Computed values

1. CH2CHCO + O → CHCHCO + OH reaction with all species adsorbed on Co(0001): rev-vdW-DF2 (remark: this method missed its lab check) ΔE‡ from the separately adsorbed reactants 1.10 eV
2. the aqueous conversion of [Pb(C3H4N2)(H2O)4]²⁺ (roughly square pyramidal, singlet, ligand bound by 1 ring N, protonated at ring N) to [Pb(C3H4N2)(H2O)3]²⁺ (seesaw, singlet, ligand bound by 1 ring N, protonated at ring N), balanced by liquid water; ligand, in any protonation state: pyrazole: ωB97M-V/SMD//B3LYP-D4 with no outer waters (remark: not checked against measurements) standard-state Gibbs free energy change (25 °C) -7.1 kJ mol⁻¹
3. wurtzite ZnO (P63mc), F on O's site next to N on O's site, charge +1, spin 1/2, about Cs symmetry, nucleus: O with 4 Zn at 1.97 to 1.99 Å, 3.16 Å from the atom with the most spin, mean of 2 alike: hybrid DFT (HSE06) atomic p spin population ρ_p (PAW sphere) 0.043 electrons
4. CN_ad → C_ad + N_ad on Al/Ir-terminated IrAl(110): harmonic transition-state theory on RPBE//rev-vdW-DF2 log₁₀ of the forward rate constant k_f (s⁻¹) at 200 °C -15.5, log₁₀ of the forward rate constant k_f (s⁻¹) at 300 °C -10.6, log₁₀ of the forward rate constant k_f (s⁻¹) at 400 °C -7.2, log10 of the reverse rate coefficient in s⁻¹ per surface site at 300 °C, for unit coverages of the reacting species 4.1
5. gas-phase dissociative ionization e⁻ + InH3(NMe3) → InH3⁺ (as loosely held pieces) + NMe3 + 2 e⁻: CCSD(T)//ωB97X-D3(BJ) (remark: not checked against measurements) thermodynamic threshold (T = 0 K) 10.62 eV
6. Rh(111) with 4.0 Br per nm² on its terrace, etch step *RhBr + *Br → RhBr2(g) (the Rh is an adatom, and takes Br from the terrace), 0.99 nm² cell: rev-vdW-DF2//r²SCAN+rVV10 (remark: not checked against measurements; its electronic state is in doubt; r2SCAN+rVV10's magnetism here may be an artefact; the open-shell product is less sure) product desorption energy 4.44 eV, energy to desorb the gaseous product from its lowest-energy adsorbed form found 4.53 eV
7. gas-phase dissociative electron attachment e⁻ + Et2S2 → CH3CH2S⁻ + CH3CH2S, parent molecule: diethyl disulfide: r²SCAN-D4//ωB97X-D3(BJ) (remark: not checked against measurements) thermodynamic threshold (T = 0 K) 0.89 eV
8. amine-functionalized monoclinic HfO2(001) bearing 3.8 bridging NH2 and 3.8 bridging OH groups per square nanometer, reaction NH2* + BuSH → SBu* + NH3 (BuSH = butanethiol), 1.06 nm² slab cell, gas phase at 10 Pa: transition-state theory on HSE06-D3(BJ)//r²SCAN+rVV10 (remark: not checked against measurements; the slab has a lower form) Arrhenius desorption energy E_des of the gaseous product, T = 250 °C 0.42 eV, 250 °C desorption rate constant of the gaseous product, as log10(k/s⁻¹) 12.2
9. amorphous InGaZn4O7 with an amorphous HfO2 overlayer, O vacancy with 2 N in place of 2 O beside it (charge +2; 0.8 Å into the amorphous InGaZn4O7 from the interface; nearest its centre are N at 0.4 Å, N at 1.1 Å and Hf at 2.0 Å) in a stack: PBEsol on HSE06 geometries (remark: atoms' shifts narrowly missed their lab check; one small model of the interface; includes a wider rearrangement of the stack; atoms move off their sites) defect-induced O 1s core-level binding energy shift (initial-state approximation, single atom at 2.9 Å from the defect centre, higher-valued of 2 groups there) 1.22 eV, initial-state shift in the 1s binding energy of one oxygen atom caused by the defect centered 3.2 Å away 0.71 eV, initial-state shift in the 2p binding energy of one zinc atom caused by the defect centered 3.3 Å away 0.42 eV, initial-state O 1s binding-energy shift caused by the defect (one atom 3.4 Å from the defect's centre, the 5th highest in value of 5 sorts there) 0.17 eV, initial-state O 1s binding-energy shift caused by the defect (one atom 3.4 Å from the defect's centre, the 4th highest in value of 5 sorts there) 0.37 eV, defect-induced chemical shift of the oxygen 1s binding energy (initial state, one atom, 3rd highest value among 5 environments at 3.4 Å from the defect centre) 0.43 eV
10. decomposition of chemisorbed or physisorbed Ti(NH2)Br to surface-bound Ti(NH)Br and H on N/Ti-terminated TiN(100): optB88-vdW//rev-vdW-DF2 (remark: the same calculation in rev-vdW-DF2 missed its lab check; the barrier may be too low, as DFT didn't follow the whole path) E_TS − E_IS, with the adsorbed reactant as initial state 0.82 eV
11. gas-phase reaction WEt6 + NH3 → WEt5(NH2) + C2H6: CCSD(T)//PBE0-D3(BJ) (remark: not checked against measurements) enthalpy change of the reaction at 298 K -111.4 kJ mol⁻¹
12. a-Si3N4 with 4.3 NH2/nm² and 4.3 NH/nm², F atom (bonded to Si of the surface) of reacted hexafluorobutadiene (split into C4F5 (on N) and F (on Si)), adsorbate coverage of 0.86 per nm²: HSE06 ΔSCF on r²SCAN+rVV10 geometries (remark: not checked against measurements; one small patch, and a learned potential made the glass; the surface is metastable, as it has a lower form; other products may be lower) E_B(F 1s) − E_B(F 1s of gaseous C4F6, site bonded to C at 1.31 Å) -5.23 eV
13. gas-phase dissociation MgMe(OH)⁺ → Mg(OH) + CH3⁺: ωB97M-V//ωB97X-D3(BJ) (remark: not checked against measurements) energy of dissociation at 0 K 3.54 eV
14. C2H4/anatase TiO2(101) adsorption system with a bare substrate, coverage 0.86 × 10¹⁴ cm⁻², molecular state: rev-vdW-DF2//r²SCAN+rVV10 energy of adsorption, negative when adsorption is favorable -0.46 eV
15. clean W(110), reaction HfCl4 → HfCl3* + Cl* at a full inhibitor layer of benzenethiol (bound by PhSH → C6H5* + S* + ½ H2; 2.0 per nm²), 1.48 nm² periodic slab model: r²SCAN+rVV10 Bader charge of the reacting W atom at the transition state 0.21 e, Bader charge of the reacting Hf atom at the transition state 2.36 e, Bader charge of the reacting Cl atom at the transition state -0.62 e
16. Σ21 (541)[-111] symmetric tilt grain boundary in fcc Au: LAK + Landauer transport (remark: the same calculation in r2SCAN missed its lab check; may depend on the cell's size) RA product 0.115 fΩ m², mean electron reflectivity 9.32 %, Landauer G/A 0.8131 ×10¹⁵ S/m²
17. SiBrCH3 adsorbed on Si-terminated tetragonal WSi2(112): r²SCAN+rVV10//rev-vdW-DF2 (remark: the same calculation in rev-vdW-DF2 missed its lab check) formation energy relative to CH4(g), SiH4(g), HBr(g) and H2(g) -1.58 eV
18. MoP (No. 187), suspended (0001)-oriented film, 1.75 nm in thickness,, 11 atomic layers thick, Mo-terminated top and bottom, top side covered with 5.5 ordered F adatoms per nm², current in the [11-20] direction at 300 K, site-projected within atomic spheres: DFT (r2SCAN) relative contribution of adsorbed fluorine to the ballistic conductance 0.9 %, ballistic conductance projected onto layer 1 from the top (Mo), normalised to the total 26.2 %, ballistic conductance projected onto layer 2 from the top (P), normalised to the total 0.6 %, ballistic conductance projected onto layer 3 from the top (Mo), normalised to the total 14.8 %, ballistic conductance projected onto layer 4 from the top (P), normalised to the total 0.6 %, ballistic conductance projected onto layer 5 from the top (Mo), normalised to the total 11.8 %
19. amorphous multicomponent oxide with In, Ga and Zn cations in a mole ratio of 2:1:1, O atom (bonded to 1 In, 1 Ga and 2 Zn; 2.70 Å from the defect) at interstitial H (charge -1; as a hydroxyl; nearest metals Ga at 2.3 Å, Ga at 2.4 Å, Zn at 2.6 Å, Zn at 2.6 Å and Zn at 2.6 Å): LAK on r²SCAN geometries (remark: such values missed their lab check; a learned potential made the glass; it may ionize in a larger cell; metals trap two of the electrons, and in HSE06 such forms are almost never as stable as charge +1; the sign means little, as η is near 1) oxygen-17 quadrupolar coupling C_Q 3.57 MHz
20. gas-phase dissociative ionization e⁻ + SiH2(SiMe3) → SiH2 + SiMe3⁺ + 2 e⁻: CCSD(T)//ωB97X-D3(BJ) (remark: not checked against measurements) thermodynamic threshold (T = 0 K) 8.79 eV
21. gaseous FeOF⁺, quintet, cation of: fluorooxoiron: ωB97X-D3(BJ) (remark: a ground state's spin is unsure) Fe–O interatomic distance 1.558 Å, Fe–F interatomic distance 1.673 Å, F–Fe–O angle 109 °
22. decomposition of chemisorbed or physisorbed CCCHCC to surface-bound CCCCC and H on Al/Co-terminated CoAl(110): rev-vdW-DF2 (remark: not checked against measurements) energy of reaction with all species adsorbed separately 0.65 eV
23. WC (No. 187), H randomly substituted for C, defect-to-lattice-site ratio 11.8:100, corresponding to 24% of the carbon positions: DFT-PBEsol (remark: not fully relaxed) electronic density of states at the Fermi energy, N(E_F) 0.35 states/(eV atom)
24. interstitial H near the interface of Al2O3 on GaN(0001), 2.0 Å into the amorphous Al2O3 from interface 2, the N face, (000-1), of GaN against Al2O3, bonded to 1 O at charge +1, bonded to 2 Al at charge -1: HISS (remark: one site in one model; one charge is only metastable; the same calculation in HSE06 missed its lab check) E_t − E_v (+1/0), GaN 4.64 eV